Calculated properties

oxidative addition RhCl(CO)<sub>2</sub>(g) + HF(g) → RhHClF(CO)<sub>2</sub>(g) / PBE0-D3(BJ)//ωB97X-D3(BJ) (remark: the same calculation in ωB97M-V missed its lab check on transition metals' reaction enthalpies) / enthalpy change from reactants to products at 298 K 33.9 kJ mol⁻¹
RhH<sub>2</sub>Cl + BH<sub>3</sub> → RhH<sub>3</sub> + BH<sub>2</sub>Cl (gas-phase ligand exchange) / r²SCAN-D4//ωB97X-D3(BJ) (remark: not checked against measurements) / enthalpy change from reactants to products at 298 K -64.8 kJ mol⁻¹
gas-phase formation of NbH<sub>2</sub>F<sub>3</sub> and HF from NbHF<sub>4</sub> and H<sub>2</sub> by protonolysis / ωB97M-V//ωB97X-D3(BJ) (remark: this method missed its lab check on transition metals' reaction enthalpies) / enthalpy change from reactants to products at 298 K 161.5 kJ mol⁻¹ / reaction free energy ΔG at 100 °C and 1 bar 152.9 kJ mol⁻¹ / reaction free energy ΔG at 200 °C and 1 bar 150.9 kJ mol⁻¹ / reaction free energy ΔG at 300 °C and 1 bar 149.1 kJ mol⁻¹ / reaction free energy ΔG at 400 °C and 1 bar 147.4 kJ mol⁻¹
gas-phase abstraction Co(EtCp)2 + OH → Co(cyclo[C(CH2CH2)CHCHCHCH])(EtCp) + H2O / r²SCAN-D4//ωB97X-D3(BJ) (remark: the same calculation in ωB97M-V missed its lab check on transition metals' reaction enthalpies; a species has a lower, rearranged form) / enthalpy change from reactants to products at 298 K -77.8 kJ mol⁻¹
gas-phase ligand exchange ScCp2Cl + Si2H6 → ScHCp2 + SiH3SiH2Cl / r²SCAN-D4//ωB97X-D3(BJ) (remark: not checked against measurements) / enthalpy change from reactants to products at 298 K 136.0 kJ mol⁻¹
gas-phase formation of BI<sub>3</sub> and HBr from BBrI<sub>2</sub> and HI by protonolysis / PBE0-D3(BJ)//ωB97X-D3(BJ) / enthalpy change from reactants to products at 298 K 12.6 kJ mol⁻¹
the gas-phase oxidative addition RhCp + HBr → RhHCpBr / CCSD(T)//ωB97X-D3(BJ) (remark: the same calculation in ωB97M-V missed its lab check on transition metals' reaction enthalpies) / enthalpy change from reactants to products at 298 K -232.2 kJ mol⁻¹
gas-phase abstraction Rh(EtCp)(CO)2 + H → Rh(cyclo[C(CHCH3)CHCHCHCH])(CO)2 + H2 / ωB97M-V//ωB97X-D3(BJ) (remark: this method missed its lab check on transition metals' reaction enthalpies) / enthalpy change from reactants to products at 298 K -61.7 kJ mol⁻¹ / reaction free energy ΔG at 100 °C and 1 bar -71.4 kJ mol⁻¹ / reaction free energy ΔG at 200 °C and 1 bar -74.0 kJ mol⁻¹ / reaction free energy ΔG at 300 °C and 1 bar -76.7 kJ mol⁻¹ / reaction free energy ΔG at 400 °C and 1 bar -79.5 kJ mol⁻¹
gas-phase reaction of Ru(dmbd)(CO)<sub>2</sub> with H<sub>2</sub>S yielding RuH(dmbd)(SH)(CO)<sub>2</sub> via oxidative addition, dmbd: 2,3-dimethylbutadiene / ωB97M-V//ωB97X-D3(BJ) (remark: this method missed its lab check on transition metals' reaction enthalpies; a species has a lower, rearranged form; the path may end in a higher isomer of the product) / enthalpy change from reactants to products at 298 K -81.9 kJ mol⁻¹ / reaction free energy ΔG at 100 °C and 1 bar -21.9 kJ mol⁻¹ / reaction free energy ΔG at 200 °C and 1 bar -6.0 kJ mol⁻¹ / reaction free energy ΔG at 300 °C and 1 bar 9.7 kJ mol⁻¹ / reaction free energy ΔG at 400 °C and 1 bar 25.2 kJ mol⁻¹
the gas-phase protolysis MoOCl3F + HF → MoOCl2F2 + HCl / r²SCAN-D4//ωB97X-D3(BJ) (remark: the same calculation in ωB97M-V missed its lab check on transition metals' reaction enthalpies) / enthalpy change from reactants to products at 298 K -23.1 kJ mol⁻¹
the gas-phase ligand exchange TaCl5 + In(CH3)3 → Ta(CH3)Cl4 + In(CH3)2Cl / PW6B95-D3(BJ)//ωB97X-D3(BJ) (remark: not checked against measurements) / enthalpy change from reactants to products at 298 K -33.0 kJ mol⁻¹
the gas-phase protolysis WH2Cp2 + CH3SH → WH(CH3S)Cp2 + H2 / ωB97M-V//ωB97X-D3(BJ) (remark: this method missed its lab check on transition metals' reaction enthalpies) / enthalpy change from reactants to products at 298 K -26.3 kJ mol⁻¹ / reaction free energy ΔG at 100 °C and 1 bar -6.2 kJ mol⁻¹ / reaction free energy ΔG at 200 °C and 1 bar -1.0 kJ mol⁻¹ / reaction free energy ΔG at 300 °C and 1 bar 4.0 kJ mol⁻¹ / reaction free energy ΔG at 400 °C and 1 bar 8.8 kJ mol⁻¹